Computed values

TiFeCo2Ir2Ga2 [P-4m2]
functional: r²SCAN
plasma frequency: 3.09 eV
rms Fermi velocity: 5.17 ×10⁵ m/s
resistivity times mean free path: 27.7 ×10⁻¹⁶ Ω m²
lowest plasma frequency: 1.70 eV
highest plasma frequency: 3.59 eV
resistivity times mean free path along best axis: 20.7 ×10⁻¹⁶ Ω m²

Nd5Ir2 [C2/c]
functional: r²SCAN
shear modulus: 19.1 GPa
Young's modulus: 51.6 GPa
Poisson ratio: 0.35
density: 9.06 g/cm³
hydrostatic bulk modulus: 57.9 GPa
universal anisotropy index: 0.90